Calculated properties

We ran r2SCAN on LaAu2Ge2 [P4/nmm] and found that its mean Bader charge (La) is 1.65 e, its mean Bader charge (Au) is -0.90 e and its mean Bader charge (Ge) is 0.08 e.

When RbTlAgI3 [P21/m] is calculated with r2SCAN+rVV10, the energy of formation is -0.9 eV/atom.

When Th2N2Se [P-3m1] is calculated with r2SCAN+SOC, the valence spin splitting is 0.00 meV, the valence spin splitting coefficient α is 0.00 eV Å, the conduction spin splitting is 0.00 meV and the conduction spin splitting coefficient α is 0.00 eV Å.

When RbCoFe2Cl8 [P-1] is calculated with r2SCAN+U+rVV10, the magnetisation is 0.22 T and the spin polarisation at Fermi level is -100 %.

We ran r2SCAN on KFeHfS3 [P21/m] and found that its distance to the next valence band of its spin is 0.06 eV.

We ran r2SCAN on Y6Pt5Cu [Immm] and found that its wavelength (dip in reflectance) is 410 nm and its reflectance (dip in reflectance) is 27 %.

When recoil-free γ-ray resonance absorption by ruthenium-99 in PuMgRuRh [F-43m] is calculated with r2SCAN, the isomer shift against Ru metal (Ru) is -0.41 mm/s and the quadrupole coupling (Ru) is 0.00 mm/s.

When Pd2Au6Sn [P42/mnm] is calculated with r2SCAN, the mean interband ε2 from 800 to 2500 nm is 44.

We ran r2SCAN on Sc10Ga3Ge3 [P-62m] and found that its net moment is 0.0 μB/atom.

When Y2MgRh4Ge3 [P-4m2] is calculated with r2SCAN, the electrons per atom (filled shells, Ge 4p) is 2.9 and the band centre from the Fermi level (filled shells, Ge 4p) is -3.68 eV.

We ran r2SCAN+rVV10 on KLaMgS3 [Pnma] and found that its hole mass (along a) is 0.63 m_e, its hole mass (along b) is 1.4 m_e and its hole mass (along c) is 9.5 m_e.

When Y2SeBr2 [R-3m] is calculated with r2SCAN+rVV10, the calculated band gap is 0.0 eV.